formula, space group, case, observed, method, remark, result
cubic RhKRbF6, "F-43m, #216", -, -, DFT (r2SCAN), -, magnetic moment 0.1 μB per atom
cubic InLi, "Pm-3m, #221", -, -, rSCAN, doubtful: it includes the strain energy of another functional's geometry, formation energy -0.3 eV per atom
trigonal Fe8Mo3Ti, "P3m1, #156", -0.5% axial strain in the [0001] direction, -, PET-OMat-S (machine-learned potential), -, "energy relative to the unstrained cell 0.208 meV/atom; uniaxial stress, positive in tension -1.090 GPa"
gamma-trigermanium tetranitride, "Fd-3m, #227", -, Ge3N4 (amorphous): static permittivity 8 (CVD film), DFT (PBE), -, static dielectric constant 16